Computed values

- YNbSe4 [C2/c], +2.25% biaxial strain in the (100) plane, other dimensions held: PBEsol density of states within about 0.4 eV of the Fermi energy 0.154 states/eV per atom, total energy per atom referenced to zero strain 11.00 meV atom⁻¹, mean in-plane stress σ∥ (positive = tensile) 3.264 GPa
- Al5N2PAs2 [R3m], R3m order with 20% unlike pairs: SCAN+rVV10 density of states within about 0.4 eV of the Fermi energy 0.046 states/eV per atom
- HfScIr2 [Fm-3m]: r²SCAN+rVV10 density of states within about 0.4 eV of the Fermi energy 0.674 states/eV per atom
- L12 CrPd3: r2SCAN density of states within about 0.4 eV of the Fermi energy 1.095 states/eV per atom, largest single-site spin moment (m_max) 3.572 μ_B
- Pd4In3 [R-3]: BEEF-vdW density of states within about 0.4 eV of the Fermi energy 0.383 states/eV per atom
- Cu2SiTe3 [Cm], Imm2 order: LDA density of states within about 0.4 eV of the Fermi energy 0.177 states/eV per atom
- VTi2Si3C6 [P3m1], at 2 GPa: WC density of states within about 0.4 eV of the Fermi energy 0.305 states/eV per atom
- LuPdAl [Pnma], +1.5% uniaxial strain along [001]: r²SCAN+SOC density of states within about 0.4 eV of the Fermi energy 0.430 states/eV per atom
- Mo3IrPtAl3 [P3], P3 order with 50% unlike pairs: HSE06 density of states within about 0.4 eV of the Fermi energy 0.603 states/eV per atom
- RhSn2 [Cmce], +2% biaxial strain in the (010) plane, other dimensions held: HSE06 density of states within about 0.4 eV of the Fermi energy 0.302 states/eV per atom, total energy per atom referenced to zero strain 13.09 meV atom⁻¹, mean in-plane stress σ∥ (positive = tensile) 4.939 GPa
- Y2Ge2Te7 [C2/m]: PBEsol density of states within about 0.4 eV of the Fermi energy 0.380 states/eV per atom
- Nb2Mn3Pd [P63/mmc]: PBEsol density of states within about 0.4 eV of the Fermi energy 0.987 states/eV per atom, VRH shear modulus G 104.2 GPa, Hill Young's modulus EH 274.9 GPa, C11 408.3 GPa, C12 178.2 GPa, C13 178.5 GPa
- YB12 [Fm-3m]: PBEsol density of states within about 0.4 eV of the Fermi energy 0.076 states/eV per atom
- V2Sn3S6Se4 [P3m1], +3% uniaxial strain along [11-20]: r²SCAN+D3(BJ) (remark: doubtful: the cells may differ in a second way, such as a distortion that only some of them made, so their differences needn't come from the stated change) density of states within about 0.4 eV of the Fermi energy 0.263 states/eV per atom
- LiZrNiIn [P4/nmm]: r2SCAN density of states within about 0.4 eV of the Fermi energy 0.482 states/eV per atom, energy relative to the ordered F-43m structure 217.7 meV atom⁻¹
- Ti2NbCo8Al [Fmmm], +2% biaxial strain in the (001) plane: r2SCAN density of states within about 0.4 eV of the Fermi energy 0.913 states/eV per atom, total energy per atom referenced to zero strain 9.721 meV atom⁻¹, mean in-plane stress σ∥ (positive = tensile) 6.370 GPa